Computed values

* bare rutile GeO<sub>2</sub>(110), ordered monolayer of the carboxylic acid C11H5F17O2 (R-COOH → RCOO* + H*, R = 1H,1H,2H,2H-perfluorodecyl, H* on a surface anion), 3.74 molecules/nm², 2 per cell: rev-vdW-DF2 (remark: not checked against measurements; sensitive to the slab's thickness) reaction energy per molecule relative to the uncoated surface and gas-phase molecules (negative = favorable) -2.34 eV, grafting energy per unit area from the vapour onto the ungrafted surface (negative = favourable) -8.8 eV/nm²
* clean Al(111), ordered monolayer of the phosphonic acid C12H27O3P (R-PO(OH)2 → RPO3* + H2, R = dodecyl), 3.63 molecules/nm², 1 per cell: optB88-vdW on rev-vdW-DF2 geometries (remark: not checked against measurements; a thicker slab binds a little more weakly) reaction energy per molecule relative to the uncoated surface and gas-phase molecules (negative = favorable) -4.72 eV
* clean (001) surface of monoclinic HfO<sub>2</sub>, ordered monolayer of the phosphonic acid C7H9O3P (R-PO(OH)2 → RPO3H* + H*, R = benzyl, H* on a surface anion), 2.53 molecules/nm², 2 per cell: r2SCAN+rVV10 on rev-vdW-DF2 geometries (remark: not checked against measurements; the surface may rebuild to a lower form; protons moved, so the layer isn't quite the equation's product; includes a rearrangement of the surface) reaction energy per molecule relative to the uncoated surface and gas-phase molecules (negative = favorable) -4.72 eV
* clean (-111) surface of monoclinic ZrO<sub>2</sub>, ordered monolayer of the phosphonic acid C6H2F5O3P (R-PO(OH)2 → RPO3H* + H*, R = pentafluorophenyl, H* on a surface anion), 3.38 molecules/nm², 3 per cell: rev-vdW-DF2 (remark: not checked against measurements; protons moved, so the layer isn't quite the equation's product) reaction energy per molecule relative to the uncoated surface and gas-phase molecules (negative = favorable) -3.37 eV, grafting energy per unit area from the vapour onto the ungrafted surface (negative = favourable) -11.4 eV/nm²
* bare tetragonal SrTiO3(001), TiO2-ended, ordered monolayer of the phosphonic acid C12H27O3P (R-PO(OH)2 → RPO3H* + H*, R = dodecyl, H* on a surface anion), 3.3 molecules/nm², 1 per cell: r2SCAN+rVV10 on rev-vdW-DF2 geometries (remark: not checked against measurements) reaction energy per molecule relative to the uncoated surface and gas-phase molecules (negative = favorable) -4.39 eV
* clean Au(111), ordered monolayer of the carboxylic acid C7H5F9O2 (R-COOH → RCOO* + ½ H2, R = 1H,1H,2H,2H-perfluorohexyl), 2.75 molecules/nm², 1 per cell: BEEF-vdW on rev-vdW-DF2 geometries (remark: not checked against measurements; without the herringbone reconstruction) reaction energy per molecule relative to the uncoated surface and gas-phase molecules (negative = favorable) 0.10 eV, substrate workfunction (WF) before SAM deposition 5.37 eV
* bare (110) surface of RuAl, ordered monolayer of the sulfonic acid C10H5F17O3S (R-SO3H → RSO3* + ½ H2, R = 1H,1H,2H,2H-perfluorodecyl), 2.66 molecules/nm², 1 per cell: BEEF-vdW on rev-vdW-DF2 geometries (remark: not checked against measurements; r2SCAN+rVV10's magnetism here may be an artefact) reaction energy per molecule relative to the uncoated surface and gas-phase molecules (negative = favorable) -2.19 eV, substrate workfunction (WF) before SAM deposition 4.91 eV
* bare CoSi2(111), ending in a Si-Co-Si trilayer, ordered monolayer of the carboxylic acid C9H18O2 (R-COOH → RCOO* + ½ H2, R = octyl), 5.47 molecules/nm², 2 per cell: optB88-vdW on rev-vdW-DF2 geometries (remark: not checked against measurements; includes a rearrangement of the surface) reaction energy per molecule relative to the uncoated surface and gas-phase molecules (negative = favorable) -1.24 eV
* bare (10-10) surface of AlN, ordered monolayer of the phosphonic acid C11H26NO3P (R-PO(OH)2 → RPO3H* + H*, R = 11-aminoundecyl, H* on a surface anion), 3.24 molecules/nm², 1 per cell: optB88-vdW on rev-vdW-DF2 geometries (remark: not checked against measurements; protons moved, so the layer isn't quite the equation's product) reaction energy per molecule relative to the uncoated surface and gas-phase molecules (negative = favorable) -7.94 eV
* bare (10-10) surface of GaN, ordered monolayer of the alcohol C4H10O (R-OH → RO* + H*, R = butyl, H* on a surface anion), 2.43 molecules/nm², 2 per cell: rev-vdW-DF2 (remark: not checked against measurements) reaction energy per molecule relative to the uncoated surface and gas-phase molecules (negative = favorable) -2.65 eV, grafting energy per unit area from the vapour onto the ungrafted surface (negative = favourable) -6.5 eV/nm²
* clean Co(0001), ordered monolayer of the thiol C11H22S (R-SH → RS* + ½ H2, R = undec-10-enyl), 5.44 molecules/nm², 2 per cell: r2SCAN+rVV10 on rev-vdW-DF2 geometries (remark: not checked against measurements) reaction energy per molecule relative to the uncoated surface and gas-phase molecules (negative = favorable) -2.52 eV, substrate workfunction (WF) before SAM deposition 5.12 eV
* clean Ni(111), ordered monolayer of the carboxylic acid C12H25NO2 (R-COOH → RCOO* + ½ H2, R = 11-aminoundecyl), 3.85 molecules/nm², 1 per cell: r2SCAN+rVV10 on rev-vdW-DF2 geometries (remark: not checked against measurements) reaction energy per molecule relative to the uncoated surface and gas-phase molecules (negative = favorable) -2.17 eV, substrate workfunction (WF) before SAM deposition 5.00 eV
* clean Mo(110), ordered monolayer of the phosphonic acid C11H26NO3P (R-PO(OH)2 → RPO3H* + ½ H2, R = 11-aminoundecyl), 4.77 molecules/nm², 1 per cell: r2SCAN+rVV10 on rev-vdW-DF2 geometries (remark: not checked against measurements) reaction energy per molecule relative to the uncoated surface and gas-phase molecules (negative = favorable) -4.06 eV, substrate workfunction (WF) before SAM deposition 4.76 eV
* clean W(110), ordered monolayer of the carboxylic acid C13H23F3O2 (R-COOH → RCOO* + ½ H2, R = 12,12,12-trifluorododecyl), 4.04 molecules/nm², 2 per cell: optB88-vdW on rev-vdW-DF2 geometries (remark: not checked against measurements; a carboxylate has bent over, and binds through its carbon too) reaction energy per molecule relative to the uncoated surface and gas-phase molecules (negative = favorable) -3.57 eV
* clean Ir(111), ordered monolayer of the carboxylic acid C13H26O2 (R-COOH → RCOO* + ½ H2, R = dodecyl), 4.49 molecules/nm², 2 per cell: rev-vdW-DF2 (remark: not checked against measurements; a thicker slab probably binds a little more strongly) reaction energy per molecule relative to the uncoated surface and gas-phase molecules (negative = favorable) -1.76 eV, grafting energy per unit area from the vapour onto the ungrafted surface (negative = favourable) -7.9 eV/nm²
* bare (100) surface of MgO, ordered monolayer of the phosphonic acid C4H11O3P (R-PO(OH)2 → RPO3H* + H*, R = butyl, H* on a surface anion), 4.55 molecules/nm², 2 per cell: rev-vdW-DF2 (remark: not checked against measurements; protons moved, so the layer isn't quite the equation's product; the molecules pull a cation off the surface, and may etch it) reaction energy per molecule relative to the uncoated surface and gas-phase molecules (negative = favorable) -2.81 eV, grafting energy per unit area from the vapour onto the ungrafted surface (negative = favourable) -12.8 eV/nm²